Simulation summary

compound	symmetry	case	functional	remark	result	lab value
trigonal BiTeI	P3m1, #156	2D sheet, 3 layers	r2SCAN+SOC	doubtful: the gap is so narrow that the bands may be crossed or inverted	theoretical smallest direct gap 0.071 eV	bulk BiTeI (P-3m1): band gap 0.38 eV
(11-20) rhombohedral InGaNAs surface	R3m, #160	7.2 Å film	r²SCAN	-	theoretical band gap 0.3 eV	-